Simulation summary

When amorphous Zn54Sn46 oxide is calculated with r2SCAN (remark: a learned potential made the glass), the dielectric constant κ (static) is 14.3.
When amorphous Si52Al48 oxide is calculated with r2SCAN (remark: a learned potential made the glass), the dielectric constant κ (static) is 5.67.
We ran r2SCAN on amorphous 55.9HfO2-24.2La2O3-19.9ZrO2 (mol%) (remark: a learned potential made the glass) and found that its dielectric constant κ (static) is 21.1.
We ran r2SCAN on amorphous 58ZrO2-23SiO2-19TiO2 (mol%) (remark: a learned potential made the glass) and found that its dielectric constant κ (static) is 17.3.
When a-Si0.59Al0.3Zr0.11O1.044N0.538 is calculated with r2SCAN (remark: a learned potential made the glass), the dielectric constant κ (static) is 8.15.
When amorphous As24Sb7Se69 is calculated with r2SCAN (remark: a learned potential made the glass), the dielectric constant κ (static) is 13.8.
We ran r2SCAN on amorphous As29Ge19Si11Se41 (remark: a learned potential made the glass) and found that its dielectric constant κ (static) is 11.5.
When amorphous 93.6SiO2-6.4P2O5 (mol%) is calculated with r2SCAN (remark: a learned potential made the glass), the dielectric constant κ (static) is 4.11.
We ran r2SCAN on amorphous 76.5SnO2-16.7In2O3-6.8Al2O3 (mol%) (remark: a learned potential made the glass) and found that its dielectric constant κ (static) is 14.0.
We ran r2SCAN on amorphous Al77Mg23 oxide (remark: a learned potential made the glass) and found that its dielectric constant κ (static) is 9.51.
When a-Si0.88Mg0.12O1.391N0.326 is calculated with r2SCAN (remark: a learned potential made the glass), the dielectric constant κ (static) is 5.50.
We ran r2SCAN on a-Hf0.8Y0.12Sr0.08O1.697N0.108 (remark: a learned potential made the glass) and found that its dielectric constant κ (static) is 18.7.
When a-Ge14Sb11Te75 is calculated with r2SCAN (remark: a learned potential made the glass), the dielectric constant κ (static) is 37.9.
When amorphous 48.1In2O3-40SnO2-11.9MgO (mol%) is calculated with r2SCAN (remark: a learned potential made the glass), the dielectric constant κ (static) is 14.9.
When amorphous Al52Si27Nb13Ta8 oxide is calculated with r2SCAN (remark: a learned potential made the glass), the dielectric constant κ (static) is 8.58.
When amorphous 50.4Al2O3-27.1HfO2-22.6SiO2 (mol%) is calculated with r2SCAN (remark: a learned potential made the glass), the dielectric constant κ (static) is 9.59.
We ran r2SCAN on amorphous In66Al16Ga11Sn7 oxide (remark: a learned potential made the glass) and found that its dielectric constant κ (static) is 15.4.
When a-Si54N25H21 (mass density 2.555 g cm⁻³) is calculated with r2SCAN (remark: a learned potential made the glass), the dielectric constant κ (static) is 12.2.
When amorphous 61.1ZnO-20.8In2O3-18.1Ga2O3 (mol%) is calculated with r2SCAN (remark: a learned potential made the glass), the dielectric constant κ (static) is 13.9.
We ran r2SCAN on amorphous In60Sn21Zn19 oxide (remark: a learned potential made the glass) and found that its dielectric constant κ (static) is 15.2.
We ran r2SCAN on amorphous 88.2HfO2-9.2TiO2-2.6Ta2O5 (mol%) (remark: a learned potential made the glass) and found that its dielectric constant κ (static) is 19.6.
When amorphous Si24Ge15Sb10Se51 is calculated with r2SCAN (remark: a learned potential made the glass), the dielectric constant κ (static) is 10.9.
When a-Si0.5B0.3Ca0.1Mg0.1O1.004N0.43 is calculated with r2SCAN (remark: a learned potential made the glass), the dielectric constant κ (static) is 6.30.
We ran r2SCAN on amorphous Nb58Si35Ti7 oxide (remark: a learned potential made the glass) and found that its dielectric constant κ (static) is 12.9.
We ran r2SCAN on amorphous 76.5HfO2-18.5La2O3-4.9Ta2O5 (mol%) (remark: a learned potential made the glass) and found that its dielectric constant κ (static) is 19.8.
When amorphous Si49B21Sr15Ti15 oxide is calculated with r2SCAN (remark: a learned potential made the glass), the dielectric constant κ (static) is 6.98.
When amorphous Ti46Nb30Ge24 oxide is calculated with r2SCAN (remark: a learned potential made the glass), the dielectric constant κ (static) is 17.8.
When amorphous 70.7HfO2-22Al2O3-7.3ZrO2 (mol%) is calculated with r2SCAN (remark: a learned potential made the glass), the dielectric constant κ (static) is 16.0.
When amorphous 52SiO2-48MgO (mol%) is calculated with r2SCAN (remark: a learned potential made the glass), the dielectric constant κ (static) is 6.75.
When a-C47B24H18N11 (mass density 2.899 g cm⁻³) is calculated with r2SCAN (remark: a learned potential made the glass), the dielectric constant κ (static) is 10.1.
When amorphous Si66Zr22Al12 oxynitride with 66% N is calculated with r2SCAN (remark: a learned potential made the glass), the dielectric constant κ (static) is 12.1.
We ran r2SCAN on amorphous As38Ge31Se31 (remark: a learned potential made the glass) and found that its dielectric constant κ (static) is 15.6.